Simulation summary

formula  system  theory  remark  direction-averaged optical permittivity
Sr-doped m-Hf₀.₂₅Zr₀.₇₅O₂ (P21/c), 3.12 cat% Sr, with 1.56% compensating O vacancies  cell and ions relaxed to zero stress, single Zr₂₄Hf₇SrO₆₃ SQS cell  DFT-r2SCAN  not checked against measurements  4.73
Hf₀.₅Zr₀.₅O₂ (polar orthorhombic, Pca2_1) co-doped with Al on 12.5% and Si on 6.25% of cation sites, with charge-compensating vacancies on 3.12% of the O sublattice  cell and ions relaxed to zero stress, single Hf₁₃Zr₁₃Al₄Si₂O₆₂ SQS cell  DFT-PBEsol  not checked against measurements  4.98
Y-doped tetragonal (P42/nmc) Hf₀.₅Zr₀.₅O₂ with Y on 6.25% of cation sites and compensating vacancies on 1.56% of O sites  film constrained in plane to the (001) net of the polar phase, biaxially strained by +3%, own lowest-energy orientation, alloy modeled by one Hf₁₅Zr₁₅Y₂O₆₃ SQS  r2SCAN+rVV10  not checked against measurements; the tetragonal cell is distorted, and is tetragonal only on average  4.66
P21/c Hf₀.₅Zr₀.₅O₂ with 9.38% of the cations replaced by Ce  cell and ions relaxed to zero stress, single Zr₁₅Hf₁₄Ce₃O₆₄ SQS cell  DFT-r2SCAN  not checked against measurements  4.88
Ca-doped tetragonal (P42/nmc) HfO₂ with Ca on 9.38% of cation sites and compensating vacancies on 4.69% of O sites  cell and ions relaxed to zero stress, single Hf₂₉Ca₃O₆₁ SQS cell  DFT-PBEsol  not checked against measurements; the tetragonal cell is distorted, and is tetragonal only on average; the cell is held, and may deform if free; nearer to cubic than to tetragonal  4.95
Y-doped tetragonal (P42/nmc) HfO₂ with Y on 12.5% of cation sites and compensating vacancies on 3.12% of O sites  film constrained in plane to the (111) net of the polar phase, biaxially strained by +2%, own lowest-energy orientation, alloy modeled by one Hf₂₈Y₄O₆₂ SQS  DFT-PBEsol  not checked against measurements; the tetragonal cell is distorted, and is tetragonal only on average  4.99
cation–anion codoped Pca2₁ ZrO₂ (La on 12.5% of cation sites, F on 6.25% of anion sites)  cell and ions relaxed to zero stress, single Zr₂₈La₄O₆₀F₄ SQS cell  DFT-PBEsol  not checked against measurements  5.26
P42/nmc tetragonal ZrO₂ containing 6.25% germanium on the metal sites  film constrained in plane to the (111) net of the polar phase, biaxially strained by -2%, own lowest-energy orientation, alloy modeled by one Zr₃₀Ge₂O₆₄ SQS  DFT-r2SCAN  not checked against measurements; the tetragonal cell is distorted, and is tetragonal only on average  4.97
Ga-doped tetragonal (P42/nmc) Hf₀.₅Zr₀.₅O₂ with Ga on 12.5% of cation sites and compensating vacancies on 3.12% of O sites  film constrained in plane to the (111) net of the polar phase, biaxially strained by +2%, own lowest-energy orientation, alloy modeled by one Hf₁₄Zr₁₄Ga₄O₆₂ SQS  r2SCAN+rVV10  not checked against measurements; the tetragonal cell is distorted, and is tetragonal only on average  4.73
tetragonal (P42/nmc) ZrO2 with Y on 12.5% of the cation sites and Mo on 6.25% of the cation sites  stress-free, one quasi-random Zr26Y4Mo2O64 cell  DFT-HSE06  not checked against measurements; the tetragonal cell is distorted, and is tetragonal only on average  4.68
tetragonal (P42/nmc) Hf0.5Zr0.5O2 with Al on 12.5% of the cation sites and compensating vacancies on 3.12% of the O sites  clamped to the polar phase's (111) plane at +2% biaxial strain, in its own lowest orientation, one quasi-random Hf14Zr14Al4O62 cell  r2SCAN+rVV10  not checked against measurements; the tetragonal cell is distorted, and is tetragonal only on average  4.65
monoclinic (P21/c) ZrO2 with La on 6.25% of the cation sites and H on 3.12% of the anion sites  stress-free, one quasi-random Zr30La2O62H2 cell  DFT-r2SCAN  not checked against measurements  4.85
ZrO₂ (polar orthorhombic, Pca2_1) co-doped with Gd on 3.12% and Sc on 3.12% of cation sites, with charge-compensating vacancies on 1.56% of the O sublattice  cell and ions relaxed to zero stress, single Zr₃₀GdScO₆₃ SQS cell  DFT (LDA)  not checked against measurements  5.42
polar orthorhombic (Pca21) Hf0.5Zr0.5O2 with Cd on 9.38% of the cation sites and compensating vacancies on 4.69% of the O sites  stress-free, one quasi-random Zr15Hf14Cd3O61 cell  r2SCAN+rVV10  not checked against measurements; the polar phase is strongly distorted; a more distorted form of the stress-free polar phase is lower  4.80
monoclinic (P21/c) HfO2 with Mn on 6.25% of the cation sites and compensating vacancies on 3.12% of the O sites  stress-free, one quasi-random Hf30Mn2O62 cell  DFT-PBEsol  not checked against measurements  4.96
tetragonal (P42/nmc) HfO2 with In on 18.8% of the cation sites and compensating vacancies on 4.69% of the O sites  stress-free, one quasi-random Hf26In6O61 cell  DFT-r2SCAN  not checked against measurements; the tetragonal cell is distorted, and is tetragonal only on average  4.64
tetragonal (P42/nmc) Hf0.5Zr0.5O2 with Y on 9.38% of the cation sites and P on 9.38% of the cation sites  stress-free, one quasi-random Hf13Zr13Y3P3O64 cell  r2SCAN+rVV10  not checked against measurements; the tetragonal cell is distorted, and is tetragonal only on average  4.61
monoclinic (P21/c) Hf0.5Zr0.5O2 with Al on 12.5% of the cation sites, Ti on 6.25% of the cation sites and compensating vacancies on 3.12% of the O sites  stress-free, one quasi-random Hf13Zr13Al4Ti2O62 cell  r2SCAN+rVV10  not checked against measurements  4.61
Al-doped tetragonal (P42/nmc) HfO₂ with Al on 6.25% of cation sites and compensating vacancies on 1.56% of O sites  cell and ions relaxed to zero stress, single Hf₃₀Al₂O₆₃ SQS cell  r2SCAN+rVV10  not checked against measurements; the tetragonal cell is distorted, and is tetragonal only on average  4.63
6.25 cat.% Al + 3.12 cat.% Si co-doped tetragonal Hf₀.₅Zr₀.₅O₂ (P42/nmc) with compensating O vacancies on 1.56% of O sites  cell and ions relaxed to zero stress, single Zr₁₅Hf₁₄Al₂SiO₆₃ SQS cell  DFT (LDA)  not checked against measurements; the tetragonal cell is distorted, and is tetragonal only on average  5.13
Cd-doped tetragonal (P42/nmc) HfO₂ with Cd on 9.38% of cation sites and compensating vacancies on 4.69% of O sites  cell and ions relaxed to zero stress, single Hf₂₉Cd₃O₆₁ SQS cell  DFT-r2SCAN  not checked against measurements; the tetragonal cell is distorted, and is tetragonal only on average  4.64
polar o-ZrO₂ with 9.38% of the cations replaced by Cd and 4.69% of the O sites left vacant as compensation  cell and ions relaxed to zero stress, single Zr₂₉Cd₃O₆₁ SQS cell  DFT-r2SCAN  not checked against measurements; the polar phase is strongly distorted  4.92
Ca-doped tetragonal (P42/nmc) ZrO₂ with Ca on 9.38% of cation sites and compensating vacancies on 4.69% of O sites  cell and ions relaxed to zero stress, single Zr₂₉Ca₃O₆₁ SQS cell  r2SCAN+rVV10  not checked against measurements  4.90
P21/c HfO₂ with 3.12% of the cations replaced by C  cell and ions relaxed to zero stress, single Hf₃₁CO₆₄ SQS cell  r2SCAN+rVV10  not checked against measurements  4.50